According to DFT-PBEsol, Ga diffusion along the Σ7 (21-30)[0001] symmetric tilt grain boundary in hcp Ru (remark: the same calculation in r2SCAN missed its lab check) has an activation energy for diffusion along [4-510] (including any defect formation energy) of 3.68 eV.

At the DFT-PBEsol level, lattice diffusion of Hf in fcc Rh (remark: the same calculation in r2SCAN missed its lab check) shows an activation enthalpy of diffusion, including any defect formation enthalpy of 3.87 eV.